Within r2SCAN, Ca2 Ni4 Rh1 Sb3 [P-4m2] is found to have an ωp of 3.27 eV, a root mean square (RMS) electron velocity on the Fermi surface of 3.07 ×10⁵ m/s, a product of electrical resistivity ρ and carrier mean free path λ of 15.4 ×10⁻¹⁶ Ω m², a minimum plasma frequency of 1.36 eV, an ωp,max of 3.89 eV and a resistivity × MFP along the best axis of 11.1 ×10⁻¹⁶ Ω m².
Al4 Fe15 Zn1 [P4/mmm] was studied in r2SCAN, where its ωp equals 3.70 eV, its root mean square (RMS) electron velocity on the Fermi surface equals 3.87 ×10⁵ m/s, its product of electrical resistivity ρ and carrier mean free path λ equals 16.1 ×10⁻¹⁶ Ω m², its minimum plasma frequency equals 3.31 eV, its ωp,max equals 3.88 eV and its resistivity × MFP along the best axis equals 14.3 ×10⁻¹⁶ Ω m².